{"formula": "bare Ni(111)", "case": "Mo atom (in Cl4Mo; bonded to 4 Cl, and to 3 Ni of the surface) of the adsorbed product of the step MoCl5 → MoCl4* + Cl*, coverage 1.20 per nm²", "xc": "r2SCAN+rVV10", "remark": "the product may have lower forms", "shortest bond length Mo-Cl [Å]": 2.43, "longest bond length Mo-Cl [Å]": 2.46, "shortest bond length Mo-Ni (to the surface) [Å]": 2.27, "longest bond length Mo-Ni (to the surface) [Å]": 2.78, "height above the adsorbate-free surface's top heavy atom [Å]": 2.0}
{"formula": "hydroxylated α-Al2O3(0001), with 15.3 bridging OH per nm²", "case": "reaction O-H* + (O)2SiH2* → (O)3SiH* + H2 (later ligand exchange; following O-H* + SiH2Cl2 → O-SiH2Cl* + HCl and then O-H* + O-SiH2Cl* → (O)2SiH2* + HCl; the grafted Si is bonded to two O of the surface), 1.37 nm² cell", "xc": "transition-state theory on HSE06-D3(BJ)//r2SCAN+rVV10", "remark": "r2SCAN+rVV10 missed its lab check on barriers", "log10 of the rate constant of crossing the barrier in s⁻¹ (100 °C)": -3.5, "log10 of the rate constant of crossing the barrier in s⁻¹ (200 °C)": -0.1, "log10 of the rate constant of crossing the barrier in s⁻¹ (300 °C)": 2.1, "log10 of the rate constant of crossing the barrier in s⁻¹ (400 °C)": 3.6}
{"formula": "monoclinic zirconia", "sg": "No. 14", "case": "silicon–vacancy complex (SiZr–VO), charge 0, on the O site with 3 Zr at 2.05 to 2.16 Å, atom: Si with 3 O at 1.69 to 1.80 Å, part of the defect", "xc": "r2SCAN ΔSCF", "remark": "such values missed their lab check; the frozen core may make Si's shifts 10 to 20% too large", "core-level Si 2p binding-energy shift (relative to Si on Zr's site at charge 0) [eV]": -1.82, "initial-state part of the Si 2p shift (relative to Si on Zr's site at charge 0) [eV]": -1.14, "final-state (screening) part of the Si 2p shift (relative to Si on Zr's site at charge 0) [eV]": -0.68}
{"formula": "amorphous In-Ga-Zn-O (In:Ga:Zn = 3:1:1)", "case": "O atom (bonded to 2 In and 1 Ga; 2.49 Å from the defect) at interstitial H (charge -1; as H on metal; nearest metals Zn at 1.6 Å, Ga at 1.8 Å, In at 3.1 Å, In at 3.3 Å and In at 3.3 Å)", "xc": "DFT-r2SCAN", "remark": "not checked against measurements; a learned potential made the glass; usually not the lowest form at this charge; without the cell's charged background, about 0.2 eV higher per unit of positive charge; with the core hole its sign may differ", "initial-state O 1s binding-energy shift (relative to its element's mean in the defect-free film) [eV]": -0.23, "initial-state O 1s binding-energy shift (relative to the same atom without the defect) [eV]": -0.29}